DFT results

YMg5Au6 (P2/m); r²SCAN; main component Vzz of the EFG tensor at Y 1.90 ×10²¹ V/m²; EFG asymmetry parameter η at the Y site 0.62
Sc8Ni2Ag (C2/m, monoclinic); r²SCAN; nearest-neighbour Sc–Ni distance 2.54 Å; nearest-neighbour Sc–Ag distance 2.94 Å; Sc–Sc nearest-neighbor distance 3.10 Å
LaNi2O4 (C2/c, monoclinic); HSE; calculated lowest direct bandgap 2.09 eV
CsSrMn2Br8 (P-3, trigonal); r2SCAN+U+rVV10; site-resolved magnetic moment (Mn) 4.27 Bohr magnetons